[r2SCAN+rVV10] La- and Ta-codoped o-Hf0.5Zr0.5O2 (Pca2₁), La at 6.25% and Ta at 6.25% of the cation sublattice, (001) film, equibiaxial strain +2%, one SQS realization, cell contents Hf14Zr14La2Ta2O64: mean atomic charge of La from Bader analysis = 2.16 e, mean atomic charge of Hf from Bader analysis = 2.73 e, mean atomic charge of Zr from Bader analysis = 2.69 e, mean atomic charge of Ta from Bader analysis = 3.02 e, mean atomic charge of O from Bader analysis = -1.35 e
[r2SCAN+rVV10] tetragonal (P42/nmc) Hf0.5Zr0.5O2 with La on 6.25% of the cation sites and Cl on 3.12% of the anion sites, stress-free, one quasi-random Hf15Zr15La2O62Cl2 cell (remark: the tetragonal cell is distorted, and is tetragonal only on average): mean atomic charge of La from Bader analysis = 2.16 e, mean atomic charge of Hf from Bader analysis = 2.73 e, mean atomic charge of Zr from Bader analysis = 2.67 e, mean atomic charge of Cl from Bader analysis = -0.71 e, mean atomic charge of O from Bader analysis = -1.35 e
[r2SCAN+rVV10] La/V co-doped tetragonal ZrO2 (P42/nmc) with 9.38% La and 9.38% V on the cation sites, 0 GPa, Zr26La3V3O64 quasirandom supercell, single configuration (remark: the tetragonal cell is distorted, and is tetragonal only on average): mean atomic charge of La from Bader analysis = 2.16 e, mean atomic charge of Zr from Bader analysis = 2.69 e, mean atomic charge of V from Bader analysis = 2.32 e, mean atomic charge of O from Bader analysis = -1.30 e
[r2SCAN+rVV10] La/Mo co-doped tetragonal ZrO2 (P42/nmc) with 12.5% La and 6.25% Mo on the cation sites, 0 GPa, Zr26La4Mo2O64 quasirandom supercell, single configuration (remark: the tetragonal cell is distorted, and is tetragonal only on average): mean atomic charge of La from Bader analysis = 2.16 e, mean atomic charge of Zr from Bader analysis = 2.69 e, mean atomic charge of Mo from Bader analysis = 2.84 e, mean atomic charge of O from Bader analysis = -1.32 e